When CoPdAu2In in P3m1 is calculated with HSE06, the E_f is -0.23 eV per atom.
When CaTiN2 in P3m1 is calculated with PET-OMat-S (machine-learned potential), the E_f is -1.19 eV per atom.